With TASK, we obtain for an O vacancy with 2 N in place of 2 O beside it near the interface of monoclinic HfO2(001) on amorphous SiO2 (0.7 Å from interface 1 in m-HfO<sub>2</sub>) (remark: one site in one model; a metastable level in HSE06; the same calculation in HSE06 missed its lab check) a trap level E<sub>t</sub>(+1/0) above E<sub>V</sub> of monoclinic HfO<sub>2</sub> of 1.42 eV.